Simulation summary

| formula | symmetry | functional | vL (polycrystal) [km/s] | transverse sound velocity vt of the polycrystalline aggregate [km/s] | ΘD (elastic) [K] |
|---|---|---|---|---|---|
| CuGaAl | F-43m | SevenNet-0 (machine-learned potential) | 4.646 | 1.933 | 258.3 |